Simulation summary

DD-PBE0 on HSE06 geometries gives Au_Si–C_i in c-elemental silicon (charge -2, spin 1/2, about Cs symmetry, nucleus: C with 3 Si at 1.81 to 1.86 Å, part of the defect and with the most spin) (remark: another electronic state than HSE06's) an A_iso(¹³C) of 11.8 MHz, a b(¹³C) (where A∥ = a + 2b) of 12.3 MHz and a spin-up minus spin-down electron count in the atom's Voronoi cell of 0.138 electrons.
PBEsol on HSE06 geometries predicts that W on Si's site in 4H-SiC (P63mc) (4H polytype, charge 0, spin 1, on the quasi-cubic site of Si, about C3v symmetry, nucleus: C with 4 Si at 1.88 to 1.89 Å, 4.88 Å from the atom with the most spin, mean of 3 alike) has an A_iso(¹³C) of 2.35 MHz, a b(¹³C) (where A∥ = a + 2b) of 0.39 MHz and a spin-up minus spin-down electron count in the atom's Voronoi cell of 0.007 electrons.
PBEsol on HSE06 geometries predicts that V_C–V_C in cubic diamond (carbon) (charge +1, spin 1/2, about Cs symmetry, nucleus: C with 3 C at 1.49 to 1.50 Å, 3.07 Å from the atom with the most spin, mean of 2 alike) (remark: may be spin-contaminated) has an A_iso(¹³C) of 81.3 MHz, a b(¹³C) (where A∥ = a + 2b) of 22.7 MHz and a spin-up minus spin-down electron count in the atom's Voronoi cell of 0.216 electrons.